Calculated properties

The neutral C interstitial (C_i) in Cr8Ru (space group I4/mmm) (ruthenium-rich, 27 atoms/cell) was studied in AM05 (remark: doubtful: it includes the strain energy of another functional's geometry), where its formation energy E_f equals 1.3 eV.
Within MACE-MPA-0 (machine-learned potential), a neutral O vacancy defect (v_O) (site 3 of 3) in double perovskite NaLa2IrO6 (supercell size: 40 atoms, reference: pure elements) is found to have a formation energy E_f of 3.2 eV.
A neutral Te vacancy (site 2 of 2) in Ga2TeSe (space group P-1) (32-atom cell, from the pure elements) was studied in PET-OMat-S+D3(BJ) (machine-learned potential), where its formation energy E_f equals 2.4 eV.
A neutral Ru vacancy (12-fold site) in YRu6As4 (space group P-6m2) (33-atom cell, from the pure elements) was studied in HSE06 (remark: doubtful: it includes the strain energy of another functional's geometry), where its formation energy E_f equals 1.2 eV.
A neutral Sc vacancy defect (v_Sc) (site 2 of 4) in ordered Sc0.875Ga0.125N (space group C2/m) (supercell size: 32 atoms, reference: pure elements) was studied in HSE06 (remark: doubtful: it includes the strain energy of another functional's geometry), where its formation energy E_f equals 11.3 eV.
A neutral Si vacancy defect (v_Si) (site 1 of 2) in ordered Sn0.2Ge0.6Si0.2 (space group Imm2) (supercell size: 30 atoms, reference: pure elements) was studied in r2SCAN, where its formation energy E_f equals 3.0 eV.
Within r2SCAN, a neutral Ir-on-Au antisite (Ir_Au) in V6IrAu (space group Pm-3) (supercell size: 32 atoms, reference: pure elements) is found to have a formation energy E_f of -2.1 eV.
A neutral Hf vacancy defect (v_Hf) (8-fold site) in Hf5Ge4 (space group P63/mcm) (germanium-rich, 36 atoms/cell) was studied in MACE-MPA-0 (machine-learned potential), where its formation energy E_f equals 0.8 eV.
A neutral C vacancy defect (v_C) in CrCo2GaC (space group P4/mmm) (supercell size: 30 atoms, reference: pure elements) was studied in PBEsol, where its formation energy E_f equals 0.6 eV.
A neutral Ag vacancy defect (v_Ag) in Sc3AgIn2 (space group P4/mmm) (supercell size: 24 atoms, reference: pure elements) was studied in SevenNet-0 (machine-learned potential), where its formation energy E_f equals 1.2 eV.
A neutral Mg vacancy defect (v_Mg) in MgZn2O3 (space group P-3m1) (supercell size: 48 atoms, reference: pure elements) was studied in r2SCAN, where its formation energy E_f equals 8.1 eV.
Within r2SCAN, a neutral Au vacancy in LaIrAuAl5 (space group Imm2) (32-atom cell, from the pure elements) is found to have a formation energy E_f of 2.2 eV.
Within PBEsol+D3, a neutral Sb-on-As antisite (Sb_As) (site 1 of 4) in In4Al3As4Sb3 (space group Imm2) (supercell size: 28 atoms, reference: pure elements) (remark: doubtful: it includes the strain energy of another functional's geometry) is found to have a formation energy E_f of 0.4 eV.
Within GAM, a neutral Sr vacancy in Sr2RuFeO6 (space group C2/m) (40-atom cell, from the pure elements) (remark: doubtful: it includes the strain energy of another functional's geometry) is found to have a formation energy E_f of 6.7 eV.
A neutral Ni vacancy defect (v_Ni) in CoNi (space group P-3m1) (nickel-rich, 36 atoms/cell) was studied in r2SCAN, where its formation energy E_f equals 1.8 eV.
Within PBEsol, a neutral Y vacancy defect (v_Y) in La2YLuO6 (space group P21/c) (supercell size: 40 atoms, reference: pure elements) is found to have a formation energy E_f of 13.0 eV.